DFT results

Calculations on CuTi2HfN in P4/mmm, No. 123 with DFT (r2SCAN) yield a logarithmic volume derivative of the magnetic moment of 3.35 and a hydrostatic bulk modulus of 175 GPa. With DFT (r2SCAN), we obtain for MgBa2 in Pnma, No. 62 an E_f of -0.03 eV/atom. Calculations on Pu2CuLiO8 in Cmmm, No. 65 with DFT (r2SCAN) yield a NN Pu–O separation of 1.84 Å, a NN Cu–O separation of 1.88 Å and a NN Li–O separation of 1.94 Å. With r2SCAN shifted to the HSE06 gap, we obtain for OsCuBaO6 in C2, No. 5 a long-wavelength index of refraction of 2.78, a high-frequency relative permittivity of 7.75, a real part of the complex refractive index at 589 nm of 2.56, a Δn(λ → ∞) of 0.810, an optical birefringence at 589 nm of 1.052 and an energy at which direct absorption first reaches 1 per micrometre of 1.38 eV. Calculations on Ba4In5Bi6 in Cmc21 with r2SCAN+rVV10 yield a Fermi-level density of states of 0.33 per eV per atom. With DFT (r2SCAN), we obtain for Al2Pt9Fe in P4/mmm, No. 123 an elastic constant C11 of 343 GPa, an elastic constant C12 of 203 GPa, an elastic constant C13 of 201 GPa, an elastic constant C33 of 346 GPa, an elastic constant C44 of 117 GPa and an elastic constant C66 of 120 GPa. With DFT (r2SCAN), we obtain for TaTiGeC in P6_3mc, No. 186 a Fermi-level DOS projected onto Ti 3d orbitals (per eV per Ti atom) of 0.80, a Fermi-level DOS projected onto Ta 5d orbitals (per eV per Ta atom) of 0.67, a Fermi-level DOS projected onto Ge 4s orbitals (per eV per Ge atom) of 0.031, a Fermi-level DOS projected onto Ge 4p orbitals (per eV per Ge atom) of 0.26 and a Fermi-level DOS projected onto C 2p orbitals (per eV per C atom) of 0.070. Calculations on CuZr2B2 in Cmmm, No. 65 with DFT (r2SCAN) yield an abs(CQ) for Cu of 19.0 MHz, a highest NQR transition frequency for Cu of 9.70 MHz, a Vzz at the B nucleus of 0.51 ×10²¹ V/m², an asymmetry parameter of the electric field gradient at B of 0.41, an abs(CQ) for B of 0.499 MHz and a highest NQR transition frequency for B of 0.256 MHz. With r2SCAN+rVV10, we obtain for CsNa2PS4 in I-42m a Vzz at the Cs nucleus of -3.79 ×10²¹ V/m², an asymmetry parameter of the electric field gradient at Cs of 0.00, an abs(CQ) for Cs of 0.314 MHz, a highest NQR transition frequency for Cs of 0.067 MHz, a Vzz at the Na nucleus of 1.14 ×10²¹ V/m² and an asymmetry parameter of the electric field gradient at Na of 0.00. With r2SCAN+rVV10, we obtain for C6H12F6N2OSi in P2_1, No. 4 a convex hull distance ΔE_hull of 108 meV atom⁻¹, a cohesive energy of 4.56 eV/atom and a density of 1.84 g/cc. With DFT (r2SCAN), we obtain for RuAg2F8 in C2/m, No. 12 a logarithmic volume derivative of the magnetic moment of 0.20 and a hydrostatic bulk modulus of 32.2 GPa. Calculations on GaRuNi2Sc4 in R-3m, No. 166 with DFT (r2SCAN) yield a free-carrier plasma frequency of 3.93 eV, an rms band velocity at the Fermi level of 4.42 ×10⁵ m/s, a λ × ρ0 of 15.0 ×10⁻¹⁶ Ω m², a ħω_p,min of 3.85 eV, a maximum Drude plasma frequency of 3.97 eV and a resistivity scaling figure of merit ρλ for the best axis of 14.7 ×10⁻¹⁶ Ω m². Calculations on AlTi4CN2 in P6_3/mmc, No. 194 with DFT (r2SCAN) yield a real part of the dielectric function at 633 nm of 3.0 and an imaginary part of the dielectric constant at a wavelength of 633 nm of 21. Calculations on LaGdZn2Sb2O2 in P4mm with DFT (r2SCAN) yield a magnitude of the spin contribution to the gadolinium magnetic moment in the presence of SOC of 6.84 Bohr magnetons. Calculations on SnBa2S4 in Pna2_1, No. 33 with r2SCAN+rVV10 yield a rate of change of the band gap with pressure of 33.4 meV/GPa, a calculated V(dE_g/dV) of -1.19 eV, a calculated slope of the minimum direct gap vs. ln(V/V0) of -1.19 eV and a hydrostatic bulk modulus of 35.7 GPa. Calculations on Ti4SnS8 in R-3m with DFT (r2SCAN) yield a calculated electronic band gap of 0.00 eV.